1. PuO2H (P2_1/m): r2SCAN+U largest magnetic moment from the spin density integrated over an atomic sphere 4.40 μB